Calculated properties

According to r2SCAN+rVV10 + transition-state theory with a kT/h prefactor, O vacancy in the vicinity of the a-SiO2/a-La2O3 interface (1.2 Å into the amorphous SiO2 from interface 1, total charge 0, reaction: Si-Si + HF → Si-F + H-Si) (remark: one path at one site in one model; may include a change elsewhere in the stack; the products have a lower arrangement; not checked against measurements) has a log10 kr (s⁻¹, ZPE-corrected, T = 125 °C) of -19.9 and a log10 kr (s⁻¹, ZPE-corrected, T = 400 °C) of -6.3.